Simulation summary

Hf2ZrTiO8 in P-42m (-0.75% uniaxial strain along [100]) was studied in DFT (PBEsol), where its E(ε) − E(0) equals 0.689 meV atom⁻¹ and its stress along the uniaxial loading direction (positive for tension) equals -2.540 GPa. Within DFT (PBE), zinc-blende ZnS in F-43m (+2.25% shear strain between [001] and [110]) is found to have an E(ε) − E(0) of 1.482 meV atom⁻¹ and a shear component of the stress tensor of 1.035 GPa. α-CsCl in Pm-3m (+1.5% biaxial strain in the (110) plane) was studied in DFT-LDA, where its E(ε) − E(0) equals 1.701 meV atom⁻¹ and its average in-plane stress (tensile positive) equals 0.648 GPa. Within PET-OMat-S+D3(BJ) (machine-learned potential), chalcopyrite CuAlS2 (+2% [001] uniaxial strain) is found to have an E(ε) − E(0) of 1.287 meV atom⁻¹ and a stress along the uniaxial loading direction (positive for tension) of 1.171 GPa. ScMnNi2P2 in Pmn21, No. 31 (under biaxial strain of +3% in the (001) plane, other dimensions fixed) was studied in SevenNet-0 (machine-learned potential), where its E(ε) − E(0) equals 21.07 meV atom⁻¹ and its average in-plane stress (tensile positive) equals 8.341 GPa. ordered Zr0.4Ti0.6N in R-3m, No. 166 (+1% biaxial strain parallel to (0001)) was studied in PET-MAD-S 1.6 (machine-learned potential), where its E(ε) − E(0) equals 2.550 meV atom⁻¹ and its average in-plane stress (tensile positive) equals 3.808 GPa. ordered Si0.5Ge0.5 in I-4m2, No. 119 (+3% [110] uniaxial strain) was studied in MACE-MPA-0 (machine-learned potential), where its E(ε) − E(0) equals 5.191 meV atom⁻¹ and its stress along the uniaxial loading direction (positive for tension) equals 2.580 GPa. Pd3HgCd3Sn in Pm, No. 6 (-2% biaxial strain parallel to (100)) was studied in DFT (PBE) (remark: doubtful), where its E(ε) − E(0) equals 7.317 meV atom⁻¹. BaNi2As2 in C2/m, No. 12 (+1% biaxial strain parallel to (001)) was studied in CHGNet 0.3.0 (machine-learned potential), where its E(ε) − E(0) equals 0.332 meV atom⁻¹ and its average in-plane stress (tensile positive) equals 0.091 GPa. ordered Hf0.5Zr0.5O2 in Pmmn, No. 59 (-1% [100] uniaxial strain) was studied in PET-OMat-S+D3(BJ) (machine-learned potential), where its E(ε) − E(0) equals 0.810 meV atom⁻¹ and its stress along the uniaxial loading direction (positive for tension) equals -2.375 GPa. Within PET-OMat-S (machine-learned potential), tetragonal PbTiO3 in P4mm, No. 99 (-1.2% [100] uniaxial strain) is found to have an E(ε) − E(0) of 0.777 meV atom⁻¹ and a stress along the uniaxial loading direction (positive for tension) of -1.425 GPa. Within DFT-LDA, ordered Si1.5Ge0.5C in I-4m2, No. 119 (-1.5% biaxial strain parallel to (001)) (remark: doubtful) is found to have an E(ε) − E(0) of 5.257 meV atom⁻¹.